Computed values

formula	system	theory	remark	C_Q(¹⁷O) [MHz]
InGaZnO4 in the amorphous state	O atom (bonded to 2 Ga and 1 Zn; 1.89 Å from the defect) at interstitial H (charge +1; as a hydroxyl; nearest metals Zn at 2.4 Å, Zn at 2.5 Å, Zn at 2.5 Å, In at 2.7 Å and Ga at 2.9 Å)	HSE06 on r2SCAN geometries	such values missed their lab check; a learned potential made the glass	3.70